Crystal; Symmetry; System; Method; Remark; Result
gas-phase dissociation Ti(C5Me5)H3 → Ti(C5Me5)H2 + H; -; -; PBE0-D3(BJ)//ωB97X-D3(BJ); not checked against measurements; bond dissociation energy at 0 K 2.32 eV
TMS-functionalized α-cristobalite SiO2(101) with 2.4 O-TMS and 2.4 OH per nm²; -; "C atom (in a molecule with no bond to the surface; bonded to H, 2 C and Hf; one of 8 alike) of intact adsorbed Hf(MeCp)2Me(OMe), 0.61 nm⁻² coverage"; r2SCAN on r2SCAN+rVV10 geometries; one of several forms of this termination; "Bader charge of C (ground state) -0.15 e; Bader charge of C (with the core hole, counting its charge) -1.28 e; adsorbate's gain of Bader electrons with the core hole (which overstates the charge transfer) 0.05; range of the initial-state C 1s shifts over the like atoms (highest less lowest) 0.40 eV"
an extra Sn atom in hydrogenated amorphous silicon carbide (SiC:H) with 42% H; -; Fermi level at mid-gap; PBEsol on r2SCAN geometries; "not checked against measurements; the glass is a bond-switching model; no lower charge was tried"; most stable charge state 0.00 e
otherwise hydrogen-covered silicon (111) face; -; band of the wag of SiH2 bonded to two Si (one mode per cell) at the reacting site after the step Si2H6(g) → Si2H5* + H* (at two neighbouring top atoms (bare Si and bare Si)), computational cell 1.2 nm² in area; PBEsol; "not checked against measurements; the product may have lower forms"; infrared intensity (per cell, field normal to the surface) 57 km/mol
amorphous In2O3; -; In atom (bonded to 5 O at 2.06 to 2.20 Å), defect-free, quenched sample 6; r²SCAN; "such values missed their lab check, which had only other elements; a learned potential made the glass"; "quadrupole coupling C_Q of ¹¹⁵In 191 MHz; field-gradient asymmetry η 0.71"
H-terminated Ge(110) (one H per surface Ge atom); -; etch step (*Ge)(*GeH)2GeCl + HF(g) → (*Ge)(*GeH)GeClF + *GeH2 (HF breaking the Ge-Ge chain bond), simulation box with 1.36 nm² in-plane area; RPBE//r2SCAN+rVV10; r2SCAN+rVV10 missed its lab check on barriers; "activation barrier (from the adsorbed state) 2.49 eV; transition-state energy (relative to the separated reactants) 2.36 eV; reverse barrier 0.92 eV"
reaction of H2F3⁻(aq) with the low-k SiOCH model cluster Si(OSiH3)(CH3)2-OSiH3 that cleaves the Si–O bond; -; with 3 extra explicit water molecules and 1 M etchant, via an associative route; LC-ωPBE-D3(BJ)/SMD//B3LYP-D4; "this method missed its lab check; a lower path may exist"; "Gibbs energy barrier at 25 °C (largest rise from the reactants or any minimum reached first) 78.2 kJ/mol; log10 of the Eyring rate per bond in s⁻¹ (25 °C, 1 mol/L of etchant) -0.9"
amorphous InGaZnO4 with 6.9 OH per nm²; -; band of the Si-O stretch of OH bonded to Ga and Si (one mode per cell) at the reacting site after the step O-SiH2(NHtBu)* + H2O → O-SiH2(OH)* + tBuNH2 (earlier: SiH2(NHtBu)2 binds at O-H and loses NHtBu as tBuNH2), 1.2 nm² cell; r2SCAN+rVV10; "not checked against measurements; one small patch, and a learned potential made the glass; the product may have lower forms"; infrared intensity (per cell, field normal to the surface) 60 km/mol
cubic RuSi; Pm-3m; complex of B at an interstitial site and a Ru vacancy (B_{i}–V_{Ru}); PBEsol + defect scattering theory; not checked against measurements; residual resistivity in the dilute limit 11.7 μΩ cm per at.%
aqueous cleavage of the Si-O bond of Si(OH)3-OSO2OH (a cluster model of SiO2 in sulfuric acid) by OH⁻ with N(CH3)4⁺; -; associative reaction path, 1 M etchant as a preformed complex, 3 added explicit waters; ωB97M-V/SMD//B3LYP-D4; "this method missed its lab check; rough, as its top isn't a saddle"; "gas-phase electronic part of the Gibbs energy barrier at 25 °C 144.4 kJ/mol; continuum solvation part of the Gibbs energy barrier at 25 °C -115.9 kJ/mol; zero-point part of the Gibbs energy barrier at 25 °C 6.4 kJ/mol; thermal enthalpy part of the Gibbs energy barrier at 25 °C -8.0 kJ/mol; entropic (-TΔS) part of the Gibbs energy barrier at 25 °C 16.0 kJ/mol"
cubic CaO; Fm-3m; cleavage fracture on (110) planes, 4.79 Å × 6.78 Å simulation cell, separated along a stepped cut; r2SCAN+rVV10 on r2SCAN geometries; not checked against measurements; relaxed work of separation (both faces together, for the lowest structure found in r2SCAN) 2.87 J/m²
amorphous indium gallium zinc oxide with an atomic ratio of In:Ga:Zn = 5:1:3; -; "In atom (bonded to 5 O; to 6 O without the defect; 2.34 Å from the defect) at an O vacancy (charge 0; the missing O was bonded to 2 In and 2 Zn; nearest metals Zn at 1.6 Å, Zn at 1.7 Å, In at 2.0 Å, In at 2.3 Å and Ga at 3.3 Å)"; HSE06 on r2SCAN geometries; "such values missed their lab check, which had only other elements; a learned potential made the glass; the structure isn't a minimum in HSE06"; quadrupole coupling C_Q of ¹¹⁵In -170 MHz